{"formula": "structurally rearranged amorphous Si3N4 surface bearing NH2 and NH groups", "case": "one impact of a neutral 50 eV Ar atom, incident 75° off normal, on a line 0.93 Å from H 0.8 Å below the top and 1.55 Å from N 1.4 Å below the top, slab at 0 K", "xc": "r²SCAN molecular dynamics", "remark": "one trajectory, not a mean; a learned potential made the glass", "maximum depth d_max of Ar below the topmost host atom (negative above it) [angstrom]": -0.14, "distance of closest approach between the projectile and any H atom [angstrom]": 1.54, "distance of closest approach between the projectile and any N atom [angstrom]": 1.87, "distance of closest approach between the projectile and any Si atom [angstrom]": 2.86, "highest recoil energy among the slab's silicon atoms [eV]": 1.62, "highest recoil energy among the slab's nitrogen atoms [eV]": 1.91}